{"compound": "NaCuO2", "space_group": "C2/m", "method": "r²SCANh", "calculated least direct gap [eV]": 2.44, "density [g/cm³]": 4.38, "energy above competing phases [meV/atom]": -76}
{"compound": "Gd2MnC4", "space_group": "I222", "method": "r2SCAN", "formation energy [eV per atom]": -0.31}
{"compound": "HfPtSi", "space_group": "P21/m", "method": "r2SCAN", "density [g/cm³]": 13.86, "energy above competing phases [meV/atom]": 9, "cohesive energy [eV/atom]": 6.72, "states at Fermi level [per eV per atom]": 0.24}
{"compound": "Co1 O6 Sb1 Sr2", "space_group": "P-1, No. 2", "method": "r2SCAN", "volume [Å³ per atom]": 12.4}
{"compound": "CuPd2F6", "space_group": "P42/mnm", "method": "r2SCAN", "formation energy [eV per atom]": -1.51}
{"compound": "ordered PdSe0.5S1.5", "space_group": "Cc, No. 9", "method": "r²SCAN+rVV10", "density [g/cm³]": 5.26, "energy above competing phases [meV/atom]": 29, "cohesive energy [eV/atom]": 3.78}
{"compound": "LiMoF4", "space_group": "Pbcn", "method": "r²SCAN+U", "calculated least direct gap [eV]": 4.36}
{"compound": "RbLiTeO3", "space_group": "P63", "method": "PBE", "volume [Å³ per atom]": 20.5}